## Nb₂Co₂AlBi in No. 122
r2SCAN meta-GGA results
1D u_rms(Nb) at 0 K: 0.033 angstrom
1D u_rms(Co) at 0 K: 0.037 angstrom
1D u_rms(Al) at 0 K: 0.048 angstrom
1D u_rms(Bi) at 0 K: 0.028 angstrom